Computed values

Si vacancy close to the SiO₂/strained Si₀.₇₅Ge₀.₂₅(110) interface (in-plane lattice constant of Si), 4.7 Å into the Si0.75Ge0.25 from interface 1, at a site bonded to 1 Ge + 3 Si; HSE06 hybrid DFT (remark: one site in one model); M_tot (spin) for charge state 0 0.00 μ_B; shortest Si-Ge internuclear distance across the vacancy with the defect in charge state 0 2.80 Å
near-interfacial V_O defect containing 2 added H atoms, m-HfO₂(001) on a-SiO₂, 0.2 Å into the monoclinic HfO2 from interface 1; HSE06 hybrid DFT (remark: one site in one model); M_tot (spin) for charge state -1 1 μ_B; peak single-atom spin from Hirshfeld population analysis, on Hf, in the -1 charge state 0.33 μ_B
H interstitial near the interface between Al₂O₃ and In-terminated InP(001), 4.4 Å into the amorphous Al2O3 from interface 1, the upper cation-terminated (001) face of InP against Al2O3, bonded to 1 O at charge +1, bonded to 2 Al at charge -1; HSE06 hybrid DFT (remark: one site in one model); M_tot (spin) for charge state 0 1 μ_B; q_IAO(H), charge state 0 0.05 e; peak single-atom spin from Hirshfeld population analysis, on H, in the 0 charge state 0.75 μ_B
N on Si's site with added H near the interface of nitrided SiO2 on 4H-SiC(11-20), 2.3 Å into the 4H-SiC from interface 1; HSE06 hybrid DFT (remark: one site in one model); M_tot (spin) for charge state -2 0.00 μ_B
interstitial O near the interface of amorphous HfO2 on amorphous InGa3Zn2O8, 0.7 Å into the amorphous HfO2 from interface 1, bonded to 1 O at charge +2, bonded to 2 Hf + 2 Zn at charge -2; HSE06 hybrid DFT (remark: one site in one model); M_tot (spin) for charge state 0 0.00 μ_B; minimum bond length at the O atom (O–O bond), charge state 0 1.454 Å; q_IAO(O), charge state 0 -0.57 e
Si dangling bond with three N back-bonds where As replaces the Si, near the Si₃N₄/GaN interface on the polar faces, 1.0 Å into the amorphous Si3N4 from interface 2, the N face, (000-1), of GaN against Si3N4; HSE06 hybrid DFT (remark: one site in one model); M_tot (spin) for charge state -2 0.00 μ_B; shortest bond length of the As atom, to N, charge state -2 1.957 Å; q_IAO(As), charge state -2 0.20 e
an O vacancy with added F near the interface of HfO2/SiO2 on Si(001) (model 2), 0.0 Å into the Si from interface 1, the upper (001) face of Si against SiO2; HSE06 hybrid DFT (remark: one site in one model); M_tot (spin) for charge state -1 0.00 μ_B; shortest bond length of the F atom, to Si, charge state -1 1.678 Å; q_IAO(F), charge state -1 -0.60 e
N on O's site with added H near the interface of amorphous Al2O3 on amorphous InGa3Zn2O8, 0.2 Å into the amorphous InGa3Zn2O8 from interface 1; HSE06 hybrid DFT (remark: one site in one model; the passivant doesn't stay bonded at the defect; its depth differs with its charge); M_tot (spin) for charge state +6 0.00 μ_B
defect complex of C_O and H near the interface of amorphous HfO₂ on amorphous InGaZnO₄, 3.7 Å into the amorphous InGaZnO4 from interface 2; HSE06 hybrid DFT (remark: one site in one model); M_tot (spin) for charge state +3 0.00 μ_B
In on Al's site near the interface of Al2O3 on As-terminated In0.5Ga0.5As(001), 1.3 Å into the amorphous Al2O3 from interface 1, the upper As-terminated (001) face of In0.5Ga0.5As against Al2O3, at a site bonded to 4 O; HSE06 hybrid DFT (remark: one site in one model); M_tot (spin) for charge state 0 0.00 μ_B; shortest bond length of the In atom, to O, charge state 0 2.081 Å; q_IAO(In), charge state 0 1.07 e
O_i near the a-HfO₂/a-Al₂O₃ interface, 1.5 Å into the amorphous Al2O3 from interface 1, bonded to 2 O at charge +2, bonded to 2 Al + 1 Hf at charge -2; HSE06 hybrid DFT (remark: one site in one model); M_tot (spin) for charge state +1 1 μ_B; minimum bond length at the O atom (O–O bond), charge state +1 1.306 Å; q_IAO(O), charge state +1 -0.10 e; peak single-atom spin from Hirshfeld population analysis, on O, in the +1 charge state 0.60 μ_B
Si vacancy with added 2 H near the interface of pseudomorphic Si0.5Ge0.5 on Si(001), 3.4 Å into the Si from interface 1; HSE06 hybrid DFT (remark: one site in one model); M_tot (spin) for charge state 0 0.00 μ_B
In_Hf near the a-HfO₂/a-InGaZn₄O₇ interface, 2.0 Å into the amorphous HfO2 from interface 2, at a site bonded to 8 O; HSE06 hybrid DFT (remark: one site in one model); M_tot (spin) for charge state +1 0.00 μ_B; shortest bond length of the In atom, to O, charge state +1 2.106 Å; q_IAO(In), charge state +1 1.12 e
N_O near the a-Al₂O₃/a-In₃GaZn₂O₈ interface, 5.3 Å into the amorphous Al2O3 from interface 1, at a site bonded to 4 Al; HSE06 hybrid DFT (remark: one site in one model); M_tot (spin) for charge state -1 0.00 μ_B; shortest bond length of the N atom, to Al, charge state -1 1.801 Å; q_IAO(N), charge state -1 -1.16 e
F-decorated V_P near the interface of In₀.₅Ga₀.₅As grown pseudomorphically on InP(001), 2.3 Å into the InP from interface 1; HSE06 hybrid DFT (remark: one site in one model); M_tot (spin) for charge state +1 1 μ_B; shortest bond length of the F atom, to In, charge state +1 2.204 Å; q_IAO(F), charge state +1 -0.55 e; peak single-atom spin from Hirshfeld population analysis, on In, in the +1 charge state 0.38 μ_B
O-vacancy defect close to the Al₂O₃-on-GaAs(001) interface (GaAs termination: As), 1.8 Å into the amorphous Al2O3 from interface 1, the upper As-terminated (001) face of GaAs against Al2O3, at a site bonded to 3 Al; HSE06 hybrid DFT (remark: one site in one model); M_tot (spin) for charge state -1 1 μ_B; R_min(Al-Al) across the vacancy (charge -1) 2.55 Å; peak single-atom spin from Hirshfeld population analysis, on Al, in the -1 charge state 0.28 μ_B